r2SCAN+rVV10 with HSE06 band edges gives the SnS(100) [Pnma]/Ba2Bi2O5(10-1) [P2_1/c] interface a valence offset (film less substrate) of 1.80 eV and a conduction offset (film less substrate) of 0.295 eV. r2SCAN+rVV10 gives CuCrO2(1-102) [R-3m]/PbS(100) [Fm-3m] a work of separation of 0.827 J/m², a shortest distance across of 2.61 Å and an interface dipole of 0.577 eV. r2SCAN+rVV10 with HSE06 band edges predicts that the KLuS2(0001) [R-3m]/Ta3N5(001) [Cmcm] interface has a valence offset (film less substrate) of 0.112 eV and a conduction offset (film less substrate) of 1.16 eV. r2SCAN+rVV10 predicts that Fdd2 Au2O3(100) on I41/amd ZrSiO4(100) has a work of separation of 0.653 J/m², a shortest distance across of 2.01 Å and an interface dipole of 0.0638 eV. r2SCAN+rVV10 with HSE06 band edges gives Ir(100) [Fm-3m] on top of ZnGa2O4(100) [Fd-3m] (remark: this method failed a lab check: a barrier's change between two metals on one substrate) an electron barrier of 0.799 eV and a hole barrier of 3.62 eV. r²SCAN gives Bi2GeO5 in Cmc21 a shear modulus of 45 GPa and a Young's modulus of 110 GPa. r2SCAN+rVV10 gives I41/amd Sn(110) on Pm-3m FeNi3(110) a work of separation of 3.13 J/m², a shortest distance across of 2.51 Å and a contact potential of 0.0929 eV. r2SCAN+rVV10 predicts that Na2S(111) [Fm-3m]/SnO2(100) [P4_2/mnm], coincidence cell 2 has a work of separation of 0.417 J/m², a shortest distance across of 2.33 Å and an interface dipole of -1.85 eV.